Simulation summary

Task: estimate the HSE result for N on O's site in cubic Y2O3 (Ia-3) (charge +3, spin 1, about C1 symmetry, nucleus: Y with 6 O at 2.13 to 2.63 Å, 3.39 Å from the atom with the most spin) (remark: this charge is never the stable one; the isotropic part lacks core polarization).
Answer: yttrium-89 principal hyperfine coupling closest to zero -1.68 MHz, ⁸⁹Y hyperfine A-tensor eigenvalue of second-largest magnitude -1.69 MHz and ⁸⁹Y principal hyperfine coupling constant (largest in magnitude) -3.31 MHz